Computed values

When CaRu$_{2}$BSnSi (P4mm) is calculated with HSE06, the electronic DOS in a window of about ±0.4 eV centered on the Fermi energy is 0.182 states/eV per atom and the CaRu$_{2}$BSi$_{2}$–CaRu$_{2}$BSn$_{2}$ mixing energy (P4/mmm endmembers as reference) is -36.70 meV per atom.
When Ag$_{4}$GeSb$_{3}$ (Pm-3m) is calculated with r2SCAN, the atomic volume is 23 Å³ per atom.
We ran r2SCAN on the Cr$_{2}$MnZnF$_{8}$ (100) surface (C2/m) (thickness t = 6.8 Å) (remark: not the ground state) and found that its maximum atom-resolved spin moment is 4.299 Bohr magnetons.
When the HfPdSi (010) surface (P2$_{1}$/m) (thickness t = 5.8 Å) is calculated with r2SCAN, the surface formation energy is 2.3 J/m².
We ran HSE06 on NaLuSO (Fdd2) (remark: doubtful: the cell's symmetry or starting geometry may have kept it from a lower structure) and found that its mass per unit volume is 5.918 g/cc, its mean nearest-neighbour distance is 2.343 Å, its average distance from O to its 5 nearest neighbors is 2.492 Å and its average distance from S to its 5 nearest neighbors is 2.624 Å.
We ran r2SCAN on a substitutional B impurity at the C site (B$_\text{C}$) (next to 3 Mo and 1 Ta) in TaMoSiC$_{3}$ (P3m1) (1 out of 12) and found that its substitution energy E$_{sub}$ is 0.6 eV.
When the (010) surface of Sr5Ca (Pmmn) (12.5 Å film) is calculated with TASK, the workfunction is 2.3 eV.
When the (010) surface of Hf2S3 (C2/m) (5.3 Å film) is calculated with MACE-MPA-0 (machine-learned potential), the surface formation energy is 0.6 J/m².
When a substitutional Sb impurity at the Co site (Sb$_\text{Co}$) in Co$_{3}$Si (P6$_{3}$/mmc) (1 out of 18) is calculated with r2SCAN, the unit cell dimension a is 4.969 Å, the lattice parameter c is 3.979 Å, the average bond length at the dopant site (12 nearest neighbors) is 2.556 Å and the ΔV/V (per-atom volumes) is 4.544 %.
We ran PBEsol on a neutral Te-site vacancy (V$_\text{Te}$) (site 3 of 3) in Sc$_{5}$SbTe$_{5}$ (P-1) (33-atom supercell, referenced to the pure elements) and found that its formation energy E$_{f}$ is 3.6 eV.
When Ba$_{4}$Si$_{2}$Te$_{7}$S (Pm) is calculated with LDA, the average electron effective mass is 0.50 m0.
We ran PET-OMat-S (machine-learned potential) on a substitutional Mo impurity at the Si site (Mo$_\text{Si}$) in diiron silicide (P-3m1) (1 out of 12) and found that its substitution energy E$_{sub}$ is 1.6 eV.